DFT results

We ran PBEsol on InAlPSb (P3m1) and found that its ΔH_f is -0.19 eV atom⁻¹.
We ran vdW-DF-cx on Al4 Cd1 O8 Zn1 (F-43m) and found that its average volume per atom is 10.2 A^3/atom.